Calculated properties

When SiI₂CH₂CHCH₂/CoSi(100) with mixed Co/Si termination is calculated with rev-vdW-DF2 (remark: a pose with a barely broken bond is lower; some starts fell apart, so it may be short-lived), the Bader charge on the adsorbate (net) is -0.23 e, the Δφ on adsorption at 1.17 nm² per adsorbate is 0.08 eV and the maximum harmonic vibrational wavenumber of the adsorbate is 3072 cm^-1. When interstitial H in hexagonal La2O3 (space group P-3m1) (in the lowest form on its migration path) is calculated with HSE06 (remark: not checked against measurements), the trace of the relaxation volume tensor for q = -1, E_F at the VBM is 3.5 Å³ and the trace of the relaxation volume tensor for q = -1, E_F at the CBM is 2.6 Å³. We ran PBEsol on HSE06 geometries on interstitial Co in monoclinic HfO2 (space group P21/c) (charge +1, spin 1, about Ci symmetry, nucleus: Co with 4 O at 2.00 to 2.04 Å and 2 Hf at 2.48 Å, part of the defect and with the most spin) (remark: transition-metal guests' couplings missed their lab check; the orbital term is left out, and may be large) and found that its ⁵⁹Co Fermi contact coupling constant is -50.3 MHz and its anisotropic ⁵⁹Co hyperfine parameter b (A∥ = a + 2b) is 46.4 MHz. When polar orthorhombic (Pca21) ZrO₂ with Si on 6.25% of the cation sites (polar-phase (001) in-plane lattice, ε_∥ = -3%, this phase in its lowest-energy epitaxial orientation, single quasirandom Zr₃₀Si₂O₆₄ supercell) is calculated with HSE06 on r²SCAN+rVV10 geometries (remark: not checked against measurements), the calculated energy gap (counting any defect levels) is 5.3 eV.